| Formula | Space group | System | Method | Result |
|---|---|---|---|---|
| TaN | P-6m2 | Cr on Ta's site | optB86b-vdW on r2SCAN geometries | magnetic moment of Cr 1.06 μB |
| TiSi | Pnma | Cr migration by the vacancy mechanism, on Ti's site, paired with a vacancy of Ti, axes b < c < a | optB86b-vdW on r2SCAN geometries | magnetic moment of Cr (in the lowest state) 1.16 μB |
| TaB$_{2}$ | P6/mmm, #191 | chromium diffusing by the vacancy mechanism, substitutional on the Ta site, paired with V_Ta | PBEsol on r2SCAN geometries | magnetic moment of Cr (at the transition state) 0 μB |